Q: What does r²SCAN+rVV10 give for an O vacancy near the interface of SiO2 on the polar faces of 4H-SiC (3.5 Å into the amorphous SiO2 from interface 1, the Si face, (0001), of 4H-SiC against SiO2, total charge 0, reaction: Si-Si + H2 → Si-H + H-Si) (remark: one path at one site in one model; not checked against measurements)?
A: The energy of the initial state relative to the neutral site alone and H2 in the gas is 0.15 eV, the energy of the transition state relative to the neutral site alone and H2 in the gas is 1.85 eV and the energy of the final state relative to the neutral site alone and H2 in the gas is -1.10 eV.

Q: What does HSE06 on r²SCAN geometries give for an O atom (bonded to 1 In, 1 Ga and 1 Zn at 1.85 to 2.11 Å) in amorphous InGaZnO4 of low density (5.24 g/cm³) (defect-free, quenched sample 5) (remark: such values missed their lab check; a learned potential made the glass)?
A: The quadrupole coupling C_Q of ¹⁷O is 5.77 MHz.

Q: What does rev-vdW-DF2 give for the reaction NH* + O* → OH* + N* on Ni/Si-terminated NiSi(111) (remark: a much lower path may exist)?
A: The N-H distance in the transition state (breaking bond) is 1.25 Å, the H-O distance in the transition state (forming bond) is 1.28 Å, the magnitude of the transition state's imaginary frequency (rigid slab) is 1151 cm-1, the net Bader charge on the adsorbate in the transition state is -2.81 e and the zero-point correction to the forward barrier is -0.13 eV.

Q: What does r²SCAN+rVV10 give for Hf0.5Zr0.5O2 in the polar orthorhombic Pca2_1 structure with Al replacing 6.25% and Ga replacing 6.25% of the cations, charge-balanced by vacancies on 3.12% of the O sites (fully relaxed, one Hf14Zr14Al2Ga2O62 SQS, uniform shift-across (SA) switching path through Pbcm, O passing through the cation planes) (remark: the polar phase is strongly distorted; includes an atom's hop to another site)?
A: The volume per cation site (at the transition state) is 32.50 Å³ and the calculated band gap (at the transition state) is 4.07 eV.

Task: estimate the transition-state theory on rev-vdW-DF2//r²SCAN+rVV10 result for bis(cyclopentadienyl)dimethylhafnium adsorbed on clean TiN(100) (at a gas pressure of 10 Pa, in a 1.16 nm² simulation cell) (remark: not checked against measurements).
Answer: log10 of the equilibrium fractional coverage by the intact molecule, ignoring reactions (250 °C) -7.3

Q: What does r2SCAN meta-GGA give for a Ga atom (bonded to 4 O; 2.98 Å from the defect) at an O vacancy holding one H (charge +1; as H on metal; the missing O was bonded to 2 In and 1 Ga; nearest metals Ga at 1.9 Å, In at 2.2 Å, In at 2.4 Å, Ga at 3.0 Å and Ga at 3.4 Å) in a-In-Ga-O (cation ratio In:Ga = 1:2) (remark: such values missed their lab check; a learned potential made the glass; the sign means little, as η is near 1)?
A: The quadrupole coupling C_Q of ⁷¹Ga is -13.6 MHz and the field-gradient asymmetry η is 0.95.

Q: What does LAK on r²SCAN geometries give for a Zn atom (bonded to 4 O at 1.87 to 2.02 Å) in amorphous Ga-Zn oxide (Ga:Zn = 1:1) (defect-free, quenched sample 1) (remark: such values missed their lab check; a learned potential made the glass)?
A: The quadrupole coupling C_Q of ⁶⁷Zn is -18.2 MHz.

Q: What does r2SCAN meta-GGA give for oxygen vacancy near the a-HfO2/a-Al2O3 interface (a-Al2O3 side, 0.3 Å from interface 2, local coordination 1 Al + 2 Hf) (remark: one site in one model; a metastable level in HSE06; the same calculation in HSE06 missed its lab check)?
A: The transition level above valence band of amorphous HfO2 (+1/0) is 2.64 eV.